DFT results

## Si substituting for C near the interface of nitrided SiO2 with 4H-SiC(11-20), 5.3 Å into the 4H-SiC from interface 2, at a site bonded to 4 Si
HSE results
remark: one site in one model; this method missed its lab check
position of the +1/0 charge transition level relative to the valence-band maximum of 4H-SiC: 0.25 eV
E_CBM − ε(+1/0) in 4H-SiC: 2.88 eV
Fermi level above the amorphous SiO2 VBM at which charge states +1 and 0 have equal formation energy: 2.85 eV
(+1/0) charge transition level below the CBM of amorphous SiO2: 4.62 eV